Within PW91, orthorhombic Co₂PdNi (Cmmm, No. 65) is found to have an average DOS within approximately ±0.2 eV of the Fermi level of 1.086 states/eV per atom, an average Fermi velocity of 3.215 10⁵ m/s, a spin polarization near EF of -74.21 % and a maximum spin magnetic moment on a single atom of 1.797 Bohr magnetons.

β-LiAl was studied in PBE, where its average DOS within approximately ±0.2 eV of the Fermi level equals 0.179 states/eV per atom and its average Fermi velocity equals 5.534 10⁵ m/s.

cubic AlB₃P₄ (P-43m, No. 215) was studied in MACE-MPA-0 (machine-learned potential), where its average volume per atom equals 13 Å3/atom.

MgHF (F-43m) was studied in HSE06@PBE, where its theoretical E_gap equals 5.7 eV.

Within PBE, rhombohedral Ag₃Cu₃Sn₂ (R-3m, No. 166) is found to have a formation energy from the elements of 0.1 eV atom⁻¹.

SnGeTe2 (R-3m) was studied in MACE-MPA-0 (machine-learned potential) (remark: without LO-TO splitting), where its top zone-centre optical mode equals 141 1/cm.

orthorhombic Mn₇CoCr₄O₁₆ (C222, No. 21) was studied in PBE+U, where its maximum spin magnetic moment on a single atom equals 4.580 Bohr magnetons.

rhombohedral ZnSiN₂ (R3m, No. 160) was studied in WC, where its theoretical E_gap equals 0.7 eV.